Simulation summary

Q: What does r2SCAN+rVV10 give for SnCoIrSc(1 1 0) surface (space group #216) (6.7-Å-thick slab)?
A: The density of electronic states g(E) within roughly 0.2 eV on either side of the Fermi level is 0.486 states/eV per atom, the DOS spin polarization near E_F is 6.50 % and the largest atomic spin magnetic moment is 1.540 Bohr magnetons.

Task: estimate the BEEF-vdW result for Ga4InAsSb4 (space group #160).
Answer: density of electronic states g(E) within roughly 0.2 eV on either side of the Fermi level 0.044 states/eV per atom

Task: estimate the r2SCAN+D3(BJ) result for Y2PtTe (space group R-3m).
Answer: density of electronic states g(E) within roughly 0.2 eV on either side of the Fermi level 0.562 states/eV per atom and average electron speed at the Fermi level 3.508 10⁵ m/s

Q: What does MVS give for a (001) slab of InAu (thickness ≈ 13 Å) (remark: doubtful)?
A: The density of electronic states g(E) within roughly 0.2 eV on either side of the Fermi level is 0.361 states/eV per atom.

Task: estimate the r2SCAN result for PdRh4Ta5(1 0 1) surface (space group #123) (8.4-Å-thick slab).
Answer: density of electronic states g(E) within roughly 0.2 eV on either side of the Fermi level 0.788 states/eV per atom

Task: estimate the PBEsol result for the (10-10) surface of ZrTiSn (space group P-62m) (19.3 Å film).
Answer: density of electronic states g(E) within roughly 0.2 eV on either side of the Fermi level 0.931 states/eV per atom

Task: estimate the GAM result for ZnLaSi (space group #187).
Answer: density of electronic states g(E) within roughly 0.2 eV on either side of the Fermi level 0.856 states/eV per atom and average electron speed at the Fermi level 2.956 10⁵ m/s

Q: What does HSE06 give for PdMnS2(11-20) surface (space group #166) (7.8-Å-thick slab) (remark: doubtful: the cells may be in different spin or electronic states, so their differences needn't come from the stated change)?
A: The density of electronic states g(E) within roughly 0.2 eV on either side of the Fermi level is 0.195 states/eV per atom, the DOS spin polarization near E_F is 66.34 % and the largest atomic spin magnetic moment is 4.161 Bohr magnetons.

Task: estimate the r2SCAN result for AlIrTa (space group #189).
Answer: density of electronic states g(E) within roughly 0.2 eV on either side of the Fermi level 0.362 states/eV per atom

Q: What does HSE12s give for the (10-11) surface of Ni2AuIn4 (space group R-3m) (10.7 Å film)?
A: The density of electronic states g(E) within roughly 0.2 eV on either side of the Fermi level is 0.354 states/eV per atom.

Task: estimate the PBEsol result for BiTi3(1 0 1) surface (space group #140) (11.8-Å-thick slab).
Answer: density of electronic states g(E) within roughly 0.2 eV on either side of the Fermi level 1.239 states/eV per atom

Task: estimate the r2SCAN result for the (10-10) surface of Ru5Co (space group R32) (6.6 Å film).
Answer: density of electronic states g(E) within roughly 0.2 eV on either side of the Fermi level 1.080 states/eV per atom, DOS spin polarization near E_F 7.50 % and largest atomic spin magnetic moment 2.075 Bohr magnetons